First-principles data

| crystal | case | theory | remark | result |
|---|---|---|---|---|
| atomic nitrogen on the bare RuAl(110) surface | 1.00/nm² coverage | r2SCAN+rVV10 | this method missed its lab check | energy of adsorption, negative when adsorption is favorable -5.81 eV; energy of adsorption from half an isolated N2 molecule -1.02 eV |
| HCl on Ir(111) with one fcc-hollow O per four surface Ir atoms in a (2×2) arrangement | molecular adsorption, coverage 0.98 nm⁻² | vdW-DF2 | not checked against measurements; at best metastable, as a reacted form is lower in r2SCAN+rVV10 | energy of adsorption, negative when adsorption is favorable -0.30 eV |
| Ru(EtCp)2 adsorbed on bare Ni(111) | molecular adsorption, coverage 1.20 nm⁻² | vdW-DF2 | the same calculation in r2SCAN+rVV10 missed its lab check; partly dissociated, with a bond stretched by over 18% | energy of adsorption, negative when adsorption is favorable -0.19 eV |
| W(CO)6 adsorbed on the hydroxylated (10-10) surface of wurtzite ZnO carrying 3.0 terminal OH, 3.0 bridging OH and 3.0 H2O per nm² | molecular adsorption, coverage 0.75 nm⁻² | r2SCAN+rVV10 | not checked against measurements | energy of adsorption, negative when adsorption is favorable -0.58 eV |
| Mo(PhEt)2 adsorbed on Mo(110) precovered with 9.1 H per nm² | 1.75 nm² cell, PhEt: ethylbenzene | rev-vdW-DF2 | this method missed its lab check on clean surfaces | E_ad (negative = bound) -1.91 eV; E_ads − E_ads(clean surface), positive if weaker 0.29 eV |
| Mo(CO)6 on an a-SiO2 slab with surface densities of 2.1 trimethylsiloxy and 2.1 OH per nm² | molecular adsorption, coverage 0.69 nm⁻² | rev-vdW-DF2//r2SCAN+rVV10 | not checked against measurements; one small patch, and a learned potential made the glass; the surface is metastable, as it has a lower form | energy of adsorption, negative when adsorption is favorable -0.58 eV |
| MoO2Cl2 on fluorinated β-phase Ga2O3(010) with terminal and bridging F densities of 2.9 and 8.7 nm⁻² | molecular adsorption, coverage 0.73 nm⁻² | ωB97M-V//r2SCAN+rVV10 | not checked against measurements; the surface is metastable, as it has a lower form | energy of adsorption, negative when adsorption is favorable -1.62 eV |
| TiBr4 adsorbed on the clean, buckled-dimer Ge(100)-p(2×2) surface | molecular adsorption, coverage 0.78 nm⁻² | HSE06-D3//r2SCAN+rVV10 | the same calculation in r2SCAN+rVV10 missed its lab check | energy of adsorption, negative when adsorption is favorable -1.83 eV |
| CH3N(CH3)CHCH2 adsorbed on the Al/Ni-terminated NiAl(110) surface | - | r2SCAN+rVV10//rev-vdW-DF2 | the same calculation in rev-vdW-DF2 missed its lab check | E_ad (negative = bound) -1.17 eV; reaction energy to form it from the gases CH4, NH3 and H2 3.81 eV |
| RuCp2 adsorbed on Ru(0001) precovered with 10.1 H per nm² | 1.59 nm² cell | rev-vdW-DF2 | this method missed its lab check on clean surfaces; the search may have missed a lower arrangement of the layer | E_ad (negative = bound) -0.87 eV; E_ads − E_ads(clean surface), positive if weaker 0.27 eV |
| OH on clean MgO(100) | molecular adsorption, coverage 0.71 nm⁻² | rev-vdW-DF2//r2SCAN+rVV10 | not checked against measurements | energy of adsorption, negative when adsorption is favorable -1.30 eV |
| CH3CH2CH3 adsorbed on Si-terminated HfSi(210) (axes b < c < a) | - | r2SCAN+rVV10//rev-vdW-DF2 | the same calculation in rev-vdW-DF2 missed its lab check | E_ad (negative = bound) -0.55 eV; ΔE_form (ref. CH4(g) and H2(g)) 0.96 eV |